DFT results

SrMgMn2O6 in Pmn21; r2SCAN+U; E_form -2.33 eV/atom
MgSO4 in I-4; HSE06; calculated minimum direct band gap 7.38 eV; theoretical density 1.88 g/cm³; energy relative to the most stable decomposition products 13 meV/atom [experiment: MgSO4 (orthorhombic): density 2.93 g/cm³ (observed density)]
C4H8S2Br2 in C2; r2SCAN+D4; theoretical density 2.15 g/cm³; energy relative to the most stable decomposition products 72 meV/atom
Ba2CoRuO6 in I4/mmm; r2SCAN+U; maximum local moment m_max 2.72 μB; saturation magnetisation μ_0M_s 0.00 T; abs((N_↑ − N_↓)/(N_↑ + N_↓)) at E_F 0.0 %; energetic preference for ferromagnetism over the lowest-lying alternative ordering -16 meV per magnetic atom
RbNiCl3 in Pm-3m; r2SCAN; maximum local moment m_max 1.53 μB; saturation magnetisation μ_0M_s 0.00 T; energetic preference for ferromagnetism over the lowest-lying alternative ordering -208 meV per magnetic atom [experiment: RbNiCl3 (hexagonal, P63/mmc): ordered moment 1.5 μB (for Ni, 4.2 K)]
SmRu in Pm-3m; PBE; volume per atom 20.9 Å3/atom
NbRhGe in Pnma; r2SCAN; E_form -0.67 eV/atom
MnPO4·H2O in C2/c; r2SCAN+U+rVV10; E_form -1.95 eV/atom
HfIBr in Pnma; HSE06; calculated electronic band gap 1.13 eV
Ca3InP3 in Pnma; r2SCAN; E_form -1.16 eV/atom
CaNiSi in Pnma, spin polarisation off; r2SCAN; volume per atom 19.1 Å3/atom
BaCoF4 in Cmc21; r2SCAN+U; E_form -3.29 eV/atom
Mn4Pd5Sn4 in P-4m2; r2SCAN (remark: the magnetic order is undecided); magnetic moment per atom 1.31 μB/atom
LiBH4 in Ama2; r2SCAN; theoretical density 0.72 g/cm³; energy relative to the most stable decomposition products 20 meV/atom; atomisation energy per atom 3.20 eV/atom [experiment: LiBH4 (phase not stated): density 0.66 g/cm³ (298 K, orthorhombic)]
Tl4ZnTe3 in Iba2; r2SCAN+rVV10; theoretical density 8.15 g/cm³; atomisation energy per atom 2.67 eV/atom
orthorhombic perovskite CsPbCl3; PBE; calculated electronic band gap 3.32 eV